Calculated properties

Task: estimate the DFT (PBE) result for the (11-20) face of Cd2HgS2Se in P3m1 (8.5 Å film).
Answer: mean nearest-neighbour distance 2.535 Å, slab thickness between the outermost nuclei 7.092 Å and minimum interatomic distance 2.501 Å

Q: What does revPBE+D3(BJ) give for the (111) face of Cu3Au-type NaPb3 (16.8 Å film)?
A: The work function is 3.46 eV.

Q: What does DFT (PBEsol) give for Ni_Fe (4-fold site) in iron(II,III) oxide (Fe3O4) in I41/amd (1 in 12) (remark: not the ground state)?
A: The mean density of states in a window of roughly ±0.4 eV centred on EF is 0.869 states/eV per atom, the degree of spin polarisation around EF is -90.21 %, the total spin magnetic moment of the cell is 22 μB and the maximum atom-resolved spin moment is 3.374 μB.

Task: estimate the mBJ result for Ca2MgCdSi4O12 in C2.
Answer: calculated bandgap energy 6.46 eV

Q: What does PBEsol+SOC give for InGaNAs in R3m?
A: The mean density of states in a window of roughly ±0.4 eV centred on EF is 0.278 states/eV per atom.

Task: estimate the DFT (PBEsol) result for Br_Se (site 1 of 3) in CdZn5Se3Te3 in P3m1 (1 in 9).
Answer: lattice constant a 4.217 Å, cell length c 20.70 Å, average distance from the dopant site to its 4 nearest neighbors 2.726 Å and ΔV/V (per-atom volumes) 2.092 %

Task: estimate the vdW-DF-cx result for the (001) face of rock-salt scandium phosphide in Fm-3m (15.8 Å film).
Answer: work function 4.43 eV

Q: What does DFT-LDA give for Cu3Zr2Zn in P-3m1?
A: The mean density of states in a window of roughly ±0.4 eV centred on EF is 0.641 states/eV per atom.

Task: estimate the RPBE result for the (001) face of alpha-PbO2-type germanium dioxide (7.2 Å film).
Answer: EA 5.15 eV

Task: estimate the DFT (PBE) result for the (11-20) surface of ZrSiC2 in R3m (8.3 Å film).
Answer: mean nearest-neighbour distance 1.946 Å, slab thickness between the outermost nuclei 7.017 Å and minimum interatomic distance 1.823 Å

Q: What does DFT-LDA give for Zn3SiGe2N6 in C2/m (remark: doubtful)?
A: The reciprocal of the direction-averaged inverse hole effective mass is 0.638 m0.

Q: What does LDA (VWN) give for the (11-20) face of IrCu in R-3m (8.0 Å film) (remark: doubtful: it includes the strain energy of another functional's geometry)?
A: The surface energy σ is 2.85 J/m2.

Q: What does DFT (PBEsol) give for the (100) face of Ag2CuSn in Pmn21 (6.9 Å film)?
A: The work function is 4.56 eV.

Task: estimate the DFT (PBEsol) result for TiMo3CN3 in P3m1.
Answer: mass density 8.186 g/cm^3, mean nearest-neighbour distance 2.132 Å, lattice constant a 2.851 Å, cell length c 11.23 Å, average distance d_avg from N to the 6 nearest atoms 2.167 Å and average distance d_avg from C to the 6 nearest atoms 2.156 Å

Task: estimate the DFT (PBE) result for the (11-20) face of CoPd in P-6m2 (5.3 Å film).
Answer: mean density of states in a window of roughly ±0.2 eV centred on EF 1.340 states/eV per atom, degree of spin polarisation around EF -78.99 % and maximum atom-resolved spin moment 2.061 μB

Q: What does DFT (PBEsol) give for the (11-20) face of ZrTaC2 in R-3m (6.4 Å film)?
A: The surface energy σ is 3.55 J/m2.

Q: What does rev-vdW-DF2 give for an ultrathin sheet of PdTaNbSe6 in Cm (2 layers)?
A: The work function is 5.41 eV.

Task: estimate the DFT (PBE) result for an ultrathin sheet of Bi2Te2Se.
Answer: ionization potential (IP) 5.46 eV

Task: estimate the HSEsol result for Al6As5P in P31m.
Answer: calculated bandgap energy 2.37 eV

Q: What does DFT (PBE) give for neutral O_i in rock-salt niobium carbide in Fm-3m (32-atom cell, from the pure elements)?
A: The energy of formation is 1.90 eV.

Q: What does DFT (PBE) give for C substituting for N (site 1 of 4) in CrMoN2 in P3m1 (25% C) (remark: doubtful)?
A: The mean density of states in a window of roughly ±0.4 eV centred on EF is 0.495 states/eV per atom.

Q: What does DFT (PBE) give for Zr_Ti in Hf2TiCN2 in P-3m1 (1 in 4)?
A: The lattice constant a is 3.203 Å, the cell length c is 7.791 Å, the average distance from the dopant site to its 6 nearest neighbors is 2.254 Å and the ΔV/V (per-atom volumes) is 1.994 %.

Q: What does DFT (PBEsol) give for the (100) face of zinc oxide (ZnO) in P42/mnm (5.5 Å film)?
A: The ionization potential (IP) is 5.41 eV.
Experimentally, ZnO (P63mc) has an ionisation energy of 7.3 eV (n-type, photoelectric emission).

Q: What does PBE+D4 give for a thin film exposing the (001) face of silica (SiO2) (about 9 Å thick, with Se for the outermost O)?
A: The calculated direct band gap is 2.438 eV.

Q: What does DFT (PBE) give for the (10-11) face of Li2SnN2 in P-3m1 (7.6 Å film)?
A: The EA is 2.66 eV.

Task: estimate the WC result for an ultrathin sheet of WSTe in P63mc (2 layers) (remark: doubtful).
Answer: EA 3.12 eV

Q: What does DFT (PBE) give for SnSi5 in P3m1?
A: The arithmetic mean of the Voigt and Reuss shear moduli is 51.13 GPa, the Young's modulus (Voigt–Reuss–Hill average) is 124.9 GPa, the C11 is 147.8 GPa, the C12 is 40.28 GPa, the C13 is 33.40 GPa and the C33 is 163.0 GPa.

Q: What does DFT (PBEsol) give for cadmium titanate (CdTiO3) in R3c?
A: The highest zone-center phonon frequency of the computed cell is 772.5 cm^-1.

Task: estimate the DFT-LDA result for SnSiO4 in I41md.
Answer: electron band mass 0.28 m0

Q: What does DFT (PBE) give for Fe_Ru (next to 4 Ni, 6 Ru and 4 Ti) in Ti4Ru5Ni in P4/mmm (10% Fe)?
A: The mean density of states in a window of roughly ±0.4 eV centred on EF is 0.684 states/eV per atom, the degree of spin polarisation around EF is -25.34 %, the total spin magnetic moment of the cell is 4.552 μB and the maximum atom-resolved spin moment is 2.416 μB.

Q: What does PET-MAD-S 1.6+D3(BJ) (machine-learned potential) give for the (100) face of beta-AlGaO3 in C2/m (17.7 Å film)?
A: The surface energy σ is 1.05 J/m2.

Task: estimate the DFT-LDA result for P substituting for S (site 2 of 4) in MgZn4S4Se in Cm (1 in 12) (remark: doubtful).
Answer: total spin magnetic moment of the cell 0.095 μB and maximum atom-resolved spin moment 0.035 μB